Simulation summary

Q: What does r2SCAN+rVV10 on rescaled rev-vdW-DF2 geometries give for N in place of one Co atom 3.0 Å below the Co/Si-terminated CoSi(100) surface (N relaxes off the site) (remark: the same calculation in rev-vdW-DF2 missed its lab check on pure metals; the slab may have a lower magnetic state; the clean slab may be magnetic)?
A: The substitution energy (N taken from gaseous NH3 minus 3/2 H2, Co returned to ferromagnetic solid Co) is 3.61 eV.

Task: estimate the harmonic transition-state theory on RPBE//rev-vdW-DF2 result for the reaction Al(CH3CH(CH2)CH3)2(acac)* → Al(CH3CH(CH2)CH3)(acac)* + CH3CH(CH2)CH3* on Al/Sc-terminated Al3Sc(111) (acac: acetylacetonate) (remark: the reactant is unbound in this method, so this means little).
Answer: log10 of the forward rate constant in s⁻¹ (200 °C) 0.1, log10 of the forward rate constant in s⁻¹ (300 °C) 2.4 and log10 of the forward rate constant in s⁻¹ (400 °C) 4.0

Task: estimate the r2SCAN on r2SCAN+rVV10 geometries result for reacted AlMe3 (split into C2H6Al (on O) and CH3 (on Si)) on dried amorphous SiO2, with strained, exposed Si and 1.4 free OH per nm² (coverage 0.69 per nm²) (remark: one small patch, and a learned potential made the glass; the surface is metastable, as it has a lower form; other products may be lower).
Answer: shift of the vacuum level by the adsorbate (relative to the adsorbate-free surface) -0.01 eV

Task: estimate the RPBE on rescaled r2SCAN geometries result for an unsupported 0.63-nm-thick nanosheet with (110) faces, made of ruthenium aluminide [Pm-3m] (3 atomic layers, with 7.9 Cl atoms/nm² adsorbed in an ordered layer on the top face, 300 K, current along [1-10]) (remark: not checked against measurements; functionals differ widely on its moments; the adsorbed atoms are so close that they probably repel and overlap).
Answer: ballistic conductance per width (Fermi level shifted by -0.2 eV) 5.46 G₀/nm, ballistic conductance per width (Fermi level shifted by -0.1 eV) 4.48 G₀/nm, ballistic conductance per width (Fermi level shifted by +0.1 eV) 3.61 G₀/nm and ballistic conductance per width (Fermi level shifted by +0.2 eV) 3.25 G₀/nm

Q: What does r2SCAN+rVV10//rev-vdW-DF2 give for the reaction AlH3(N(CH3)3)* → AlH2(N(CH3)3)* + H* on Ru(0001) precovered with 13.8 Al per nm² (1.02 nm² cell) (remark: the same calculation in rev-vdW-DF2 missed its lab check on clean surfaces' barriers; the surface itself rearranges; no saddle, as the path falls straight to the products; further bonds break past the saddle; the top lies below the separated reactants or products)?
A: The energy of the proposed path's top relative to the gas-phase reactant is -1.58 eV.

Q: What does rev-vdW-DF2 give for BN/RuSi(110) (CsCl-type, Ru/Si-terminated) (remark: the surface itself rearranges)?
A: The net Bader charge on the adsorbate is -1.05 e, the work function change on adsorption (one adsorbate per 0.97 nm²) is 0.08 eV and the highest harmonic wavenumber of the adsorbate is 1436 cm-1.

Task: estimate the ωB97M-V//r2SCAN+rVV10 result for the reaction In* + F* + CH3OH(g) → In(OCH3)* + HF(g) at a top In atom (originally bonded to 6 F) on InF3(01-12) (1.17 nm² cell) (remark: not checked against measurements).
Answer: reaction energy of the ligand's uptake 0.11 eV

Q: What does r2SCAN give for a Ga atom (neighbours O at 1.85, 1.86 and 1.87 Å; nearest metal Zn at 2.87 Å; 3.91 Å from the defect) with the most spin in its sphere at an O vacancy (charge +1; the missing O was bonded to 2 Ga and 1 Zn; nearest metals Ga at 2.3 Å, Zn at 2.7 Å, Ga at 3.2 Å, Ga at 3.3 Å and Zn at 3.5 Å) in a-InGaZnO4 (remark: not checked against measurements; a learned potential made the glass; this method's Ga and In couplings were 30 to 70% too small in two measured radicals; the isotropic part lacks core polarization; this form is never the stable one in HSE06)?
A: The isotropic ⁶⁹Ga hyperfine coupling is 1293 MHz, the principal ⁶⁹Ga hyperfine value (smallest in size) is 1230 MHz, the principal ⁶⁹Ga hyperfine value (middle in size) is 1231 MHz and the principal ⁶⁹Ga hyperfine value (largest in size) is 1419 MHz.

Task: estimate the r2SCAN + defect scattering theory result for an O_i center in IrAl3 [P6_3/mmc] (remark: not checked against measurements; the lattice has imaginary phonons in one or more functionals).
Answer: residual resistivity in the dilute limit (averaged over directions) 18.3 μΩ cm per at.%, residual resistivity in the dilute limit (along a) 16.4 μΩ cm per at.% and residual resistivity in the dilute limit (along c) 22.1 μΩ cm per at.%

Q: What does r2SCAN+rVV10 give for the reaction Si-H + H2O → Si-OH + H2 of one molecule with one Si-H bond in hydrogenated amorphous silicon carbonitride (SiCN:H) with 21% H (modelled as Si46N32C26H28) (lowest found in a search over such bonds) (remark: barely checked against measurements; the glass is a bond-switching model; this glass's gap and easiest reactions may be those of defects; probably about 0.2 eV too low, to judge by coupled cluster on molecules)?
A: The transition-state energy (relative to the free gas and the empty glass) is 0.75 eV.

Task: estimate the r2SCAN result for the midpoint of the 1/6[11-2](111) slip path in a random fcc Ag0.75Pd0.25 alloy (without segregation) (remark: rough).
Answer: expansion normal to the fault 0.06 Å

Q: What does r2SCAN give for Si3N4 [P63/m] (β-Si3N4-type structure, in tension along [2-1-10], other stresses relaxed) (remark: not checked against measurements)?
A: The engineering tensile strain at the peak stress is 21.6 %.

Task: estimate the scalar-relativistic CCSD(T) result for the cobalt–zirconium neutral-atom pair in isolation (lowest electronic state found, relative to the separate atoms) (remark: not checked against measurements).
Answer: interaction energy (0.8 Å apart) 292.0 eV, interaction energy (0.9 Å apart) 166.2 eV, interaction energy (1.3 Å apart) 17.18 eV, interaction energy (1.4 Å apart) 8.248 eV, interaction energy (1.5 Å apart) 3.286 eV and interaction energy (1.6 Å apart) 0.396 eV

Q: What does optB88-vdW//rev-vdW-DF2 give for a (021)-oriented surface of zirconium disilicide [Cmcm] (outer planes as cut: Si/Si/Zr/Zr at depths of 0.0/0.4/1.0/1.3 Å, axes: 3.7 × 14.8 × 3.7 Å) (remark: not checked against measurements)?
A: The surface energy is 1.5 J/m2.

Q: What does r2SCAN give for C_O–Ge_In in bixbyite indium(III) oxide [Ia-3] (charge +3, C1 symmetry, local vibrational mode: the 3rd highest of 4) (remark: its lab check passed, but had no case like this)?
A: The isotope shift of the harmonic wavenumber (¹³C in place of ¹²C at the defect's C) is -6.3 cm-1.

Q: What does harmonic transition-state theory on optB88-vdW//rev-vdW-DF2 give for cyclo[CH(O)CHCHCHCHCH]* + O* → cyclo[CCHCH(O)CHCHCH]* + OH* on Rh(211) (remark: the same calculation in rev-vdW-DF2 missed its lab check on barriers; a lower minimum lies just before the saddle)?
A: The log10 of the forward rate constant in s⁻¹ (200 °C, per site at unit coverages) is 2.6, the log10 of the forward rate constant in s⁻¹ (300 °C, per site at unit coverages) is 4.4 and the log10 of the forward rate constant in s⁻¹ (400 °C, per site at unit coverages) is 5.7.